Computed values

Mo-on-Mo(111) thermal ALD with a Mo(EtPh)2 dose ahead of each O2 dose, doses: 10 Pa for 2 s then 100 Pa for 10 s, with 5 s purges, PhEt: ethylbenzene | a mean-field microkinetic model on optB88-vdW//rev-vdW-DF2 (worse than guessing on published processes) (remark: this model missed its lab check; the growth of metal is probably false, as such processes give oxides; the precursor already loosens a ligand as it lands; the model has no sink for the precursor's carbon, so any that stays limits growth; saturation is unsure, as dense layers rebuild the surface; no growth of Mo, with solid MoO2 favoured; that may be false, as this functional puts deposition too far uphill; the lack of growth may be false, as a ligand can't leave in the model) | net growth per cycle (GPC) of Mo at 200 °C: 0.00 atoms/nm²
a-Si3N4 with NH2 and NH surface densities of 4.3 and 4.3 nm⁻², band of the rock of NH2 bonded to Si (mixed with the motion of the slab's own bonds; the higher in wavenumber of 2 such; one mode per cell) at the reacting site before the step N-H* + HfCl4 → N-HfCl3* + HCl, cell area 1.2 nm² | rev-vdW-DF2 (remark: not checked against measurements; one small patch, and a learned potential made the glass) | absolute IR intensity A per cell (E-field perpendicular to the surface): 13 km/mol